Calculated properties

With HSE06 on r²SCAN geometries, we obtain for a Ga atom (bonded to 4 O; 3.03 Å from the defect) at an O vacancy (charge +2; the missing O was bonded to 2 Ga and 1 Zn; nearest metals Ga at 2.1 Å, Ga at 2.4 Å, Ga at 2.8 Å, Ga at 3.0 Å and Zn at 3.2 Å) in amorphous multicomponent oxide with In, Ga and Zn cations in a mole ratio of 1:4:1 (remark: such values missed their lab check; a learned potential made the glass) a C_Q (e²qQ/h) of ⁷¹Ga of -33.9 MHz. With HSE06 on r²SCAN geometries, we obtain for a Ga atom (bonded to 4 O; 2.38 Å from the defect) at interstitial H (charge -1; as H on metal; nearest metals Ga at 1.7 Å, Zn at 1.7 Å, Ga at 2.4 Å, In at 2.9 Å and In at 2.9 Å) in amorphous multicomponent oxide with In, Ga and Zn cations in a mole ratio of 3:2:1 (remark: such values missed their lab check; a learned potential made the glass; usually not the lowest form at this charge) a C_Q (e²qQ/h) of ⁷¹Ga of 20.0 MHz. Calculations on a Ga atom (bonded to 5 O; 3.91 Å from the defect) at interstitial H (charge -1; as a hydroxyl; nearest metals Ga at 2.5 Å, Ga at 2.5 Å, Ga at 2.5 Å, Zn at 2.6 Å and Ga at 3.2 Å) in non-crystalline Ga-Zn oxide of metal composition Ga:Zn = 5:1 with LAK on r²SCAN geometries (remark: such values missed their lab check; a learned potential made the glass; metals trap two of the electrons) yield a C_Q (e²qQ/h) of ⁷¹Ga of -6.9 MHz. With LAK on r²SCAN geometries, we obtain for a Ga atom (neighbours O at 1.82, 1.87, 1.88, 2.08 and 2.28 Å; nearest metal Zn at 2.90 Å; 2.42 Å from the defect) at interstitial H (charge +1; as a hydroxyl; nearest metals Zn at 2.4 Å, Ga at 2.4 Å, Zn at 2.4 Å, Ga at 2.6 Å and Zn at 3.0 Å) in non-crystalline Ga-Zn oxide of metal composition Ga:Zn = 1:1 (remark: such values missed their lab check; a learned potential made the glass) a C_Q (e²qQ/h) of ⁷¹Ga of 26.2 MHz and an asymmetry parameter of the nuclear quadrupole interaction of 0.29. With LAK on r²SCAN geometries, we obtain for a Ga atom (bonded to 4 O; 3.68 Å from the defect) at an O vacancy (charge +2; the missing O was bonded to 3 Ga; nearest metals Ga at 2.5 Å, Ga at 3.3 Å, Zn at 3.3 Å, Zn at 3.4 Å and Ga at 3.5 Å) in non-crystalline Ga-Zn oxide of metal composition Ga:Zn = 2:1 (remark: such values missed their lab check; a learned potential made the glass; includes a lasting rearrangement of the glass; the sign means little, as η is near 1) a C_Q (e²qQ/h) of ⁷¹Ga of 19.8 MHz. With HSE06 on r²SCAN geometries, we obtain for a Ga atom (bonded to 4 O at 1.81 to 1.88 Å) in amorphous multicomponent oxide with In, Ga and Zn cations in a mole ratio of 2:3:1 (quenched structure 6, no defects) (remark: such values missed their lab check; a learned potential made the glass) a C_Q (e²qQ/h) of ⁷¹Ga of 11.0 MHz. Calculations on a Ga atom (bonded to 4 O at 1.81 to 1.87 Å) in non-crystalline In-Ga oxide of metal composition In:Ga = 1:2 (quenched structure 7, no defects) with HSE06 on r²SCAN geometries (remark: such values missed their lab check; a learned potential made the glass) yield a C_Q (e²qQ/h) of ⁷¹Ga of -15.8 MHz. Calculations on a Ga atom (neighbours O at 1.83, 1.86 and 1.96 Å; H at 1.56 Å; nearest metal Ga at 2.90 Å; 1.56 Å from the defect) at an O vacancy holding two H (charge +2; as one H on metal and a hydroxyl; the missing O was bonded to 2 Ga and 2 Zn; nearest metals Zn at 1.5 Å, Ga at 1.9 Å, Zn at 2.2 Å, Ga at 2.3 Å and Ga at 3.3 Å) in amorphous multicomponent oxide with In, Ga and Zn cations in a mole ratio of 1:3:2 with LAK on r²SCAN geometries (remark: such values missed their lab check; a learned potential made the glass) yield a C_Q (e²qQ/h) of ⁷¹Ga of 26.9 MHz and an asymmetry parameter of the nuclear quadrupole interaction of 0.40. With DFT-r2SCAN, we obtain for a Ga atom (with a share of the trapped electrons; neighbours O at 1.92, 2.03, 2.10 and 2.14 Å; nearest metal Ga at 2.52 Å; 2.58 Å from the defect) at an O vacancy holding one H (charge -1; as H on metal; the missing O was bonded to 3 Ga; nearest metals Ga at 2.0 Å, Ga at 2.0 Å, Ga at 2.6 Å, Ga at 2.7 Å and Ga at 3.0 Å) in Ga<sub>2</sub>O<sub>3</sub> in the amorphous phase (remark: such values missed their lab check; a learned potential made the glass; metals trap two of the electrons; the sign means little, as η is near 1) a C_Q (e²qQ/h) of ⁷¹Ga of 26.4 MHz and an asymmetry parameter of the nuclear quadrupole interaction of 0.87. With DFT-r2SCAN, we obtain for a Ga atom (bonded to 4 O; 2.88 Å from the defect) at interstitial H (charge -1; as a hydroxyl; nearest metals In at 2.4 Å, In at 2.6 Å, Zn at 2.6 Å, Zn at 2.8 Å and Ga at 2.9 Å) in amorphous phase of InGaZnO<sub>4</sub> (270 K/ps quench) (remark: such values missed their lab check; a learned potential made the glass; it may ionize in a larger cell; metals trap two of the electrons, and in HSE06 such forms are almost never as stable as charge +1; includes a lasting rearrangement of the glass) a C_Q (e²qQ/h) of ⁷¹Ga of 16.5 MHz and an asymmetry parameter of the nuclear quadrupole interaction of 0.77. Calculations on a Ga atom (bonded to 4 O; 3.66 Å from the defect) (the higher in coupling of 2 such) at interstitial H (charge -1; as H on metal; nearest metals Ga at 1.6 Å, Ga at 2.4 Å, Zn at 3.0 Å, Zn at 3.2 Å and Zn at 3.3 Å) in non-crystalline Ga-Zn oxide of metal composition Ga:Zn = 1:2 with DFT-r2SCAN (remark: such values missed their lab check; a learned potential made the glass; usually not the lowest form at this charge; includes a lasting rearrangement of the glass) yield a C_Q (e²qQ/h) of ⁷¹Ga of 14.5 MHz and an asymmetry parameter of the nuclear quadrupole interaction of 0.38. With LAK on r²SCAN geometries, we obtain for a Ga atom (bonded to 6 O; 3.73 Å from the defect) at an O vacancy (charge +2; the missing O was bonded to 4 In; nearest metals In at 2.2 Å, In at 2.4 Å, In at 2.6 Å, In at 2.7 Å and In at 3.5 Å) in amorphous In-Ga oxide (In:Ga = 2:1) (remark: such values missed their lab check; a learned potential made the glass) a C_Q (e²qQ/h) of ⁷¹Ga of 11.9 MHz. Calculations on a Ga atom (bonded to 4 O at 1.84 to 1.89 Å) (the highest in coupling of 3 such) in non-crystalline In-Ga oxide of metal composition In:Ga = 1:5 (quenched structure 3, no defects) with DFT-r2SCAN (remark: such values missed their lab check; a learned potential made the glass) yield a C_Q (e²qQ/h) of ⁷¹Ga of 12.7 MHz and an asymmetry parameter of the nuclear quadrupole interaction of 0.34. With LAK on r²SCAN geometries, we obtain for a Ga atom (bonded to 4 O; 2.58 Å from the defect) at an O vacancy holding two H (charge +2; as one H on metal and a hydroxyl; the missing O was bonded to 1 In and 2 Zn; nearest metals Zn at 1.9 Å, Zn at 2.0 Å, In at 2.1 Å, In at 3.3 Å and Ga at 3.4 Å) in amorphous multicomponent oxide with In, Ga and Zn cations in a mole ratio of 3:1:2 (remark: such values missed their lab check; a learned potential made the glass; the sign means little, as η is near 1) a C_Q (e²qQ/h) of ⁷¹Ga of 11.0 MHz. With DFT-r2SCAN, we obtain for a Ga atom (neighbours O at 1.84, 1.85 and 1.88 Å; H at 1.52 Å; nearest metal In at 2.94 Å; 1.52 Å from the defect) at an O vacancy with one H 3.7 Å away (charge -1; as H on metal; the missing O was bonded to 2 Ga and 1 Zn; the metals nearest to the vacant site are Zn at 1.4 Å, In at 1.9 Å, Zn at 2.3 Å, Ga at 3.0 Å and Zn at 3.3 Å) in amorphous multicomponent oxide with In, Ga and Zn cations in a mole ratio of 1:1:2 (remark: such values missed their lab check; a learned potential made the glass; metals trap two of the electrons, and in HSE06 such forms are almost never as stable as charge +1) a C_Q (e²qQ/h) of ⁷¹Ga of -29.2 MHz and an asymmetry parameter of the nuclear quadrupole interaction of 0.77.